Simulation summary

amorphous Zr90Ta10 oxide by r²SCAN+rVV10 (remark: a learned potential made the glass) → Cahill-Pohl minimum thermal conductivity at 300 K 1.0 W/(m K), Cahill-Pohl minimum thermal conductivity at high temperature 1.2 W/(m K), longitudinal speed of sound 5.63 km/s, transverse speed of sound 2.92 km/s
melt-quenched amorphous Si<sub>60</sub>B<sub>40</sub> (at.%, density 2.215 g/cm³) by r²SCAN+rVV10 (remark: a learned potential made the glass) → Cahill-Pohl minimum thermal conductivity at 300 K 1.3 W/(m K), Cahill-Pohl minimum thermal conductivity at high temperature 1.6 W/(m K), longitudinal speed of sound 8.32 km/s, transverse speed of sound 5.04 km/s
melt-quenched amorphous Si<sub>50</sub>As<sub>20</sub>Te<sub>30</sub> (at.%) by r²SCAN+rVV10 (remark: a learned potential made the glass; its conductivities tend to be high) → Cahill-Pohl minimum thermal conductivity at 300 K 0.43 W/(m K), Cahill-Pohl minimum thermal conductivity at high temperature 0.45 W/(m K), longitudinal speed of sound 3.44 km/s, transverse speed of sound 1.99 km/s
melt-quenched amorphous 59Ta<sub>2</sub>O<sub>5</sub>·41Bi<sub>2</sub>O<sub>3</sub> by r²SCAN+rVV10 (remark: a learned potential made the glass) → Cahill-Pohl minimum thermal conductivity at 300 K 0.61 W/(m K), Cahill-Pohl minimum thermal conductivity at high temperature 0.63 W/(m K), longitudinal speed of sound 3.32 km/s, transverse speed of sound 1.78 km/s